Crystal & Space group & Case & Theory & Remark & Surface energy [J/m2] \\
\hline
Si$_3$(BO$_3$)$_4$(210) slab & F$\bar{4}$3c & - & r2SCAN+rVV10 & may be polar & 1.43 \\
Pt$_2$AgCd(112) slab & I4/mmm & - & r2SCAN meta-GGA & - & 1.22 \\
K$_2$HfReO$_6$(311) slab & Fm$\bar{3}$m & - & r2SCAN+rVV10 & - & 1.43 \\
HgGaAlGeAs$_4$(105) slab & I$\bar{4}$ & - & r2SCAN meta-GGA & may be polar & 0.73 \\
Sc$_2$B$_2$S(20$\bar{2}$3) slab & P$\bar{6}$m2 & - & r2SCAN meta-GGA & - & 1.62 \\
Mg$_4$Pt$_2$H(110) slab & I$\bar{4}$2m & - & DFT (PBEsol) & - & 1.02 \\
RhGa3 & Cmcm & (131) surface & r2SCAN meta-GGA & perhaps lowered by a distortion & 1.16 \\
Sn$_3$SbAs$_2$(001) slab & I4/mmm & - & r2SCAN+rVV10 & - & 0.49 \\
Fe$_3$CoSi$_4$(02$\bar{2}$1) slab & P3$_1$ & - & r2SCAN meta-GGA & - & 2.24 \\
Lu$_2$Sc$_2$SiBiTe$_2$(01$\bar{1}$5) slab & R$\bar{3}$m & - & r2SCAN meta-GGA & - & 0.76 \\
Fe$_2$Sn$_3$Sb(111) slab & Fmm2 & - & r2SCAN meta-GGA & - & 0.62 \\
Au$_2$S(211) slab & Pn$\bar{3}$m & - & r2SCAN meta-GGA & - & 0.55 \\
PaOs$_3$B(10$\bar{1}$2) slab & P6$_3$/mmc & - & r2SCAN+rVV10 & - & 2.97 \\
CuHg$_2$AlTe$_4$(101) slab & I$\bar{4}$2m & - & r2SCAN meta-GGA & - & 0.25 \\
HfO2 & Pca21 & (111) surface & r2SCAN meta-GGA & - & 1.46 \\
NOF3 & Pa-3 & (111) surface & r2SCAN+rVV10 & - & 0.09 \\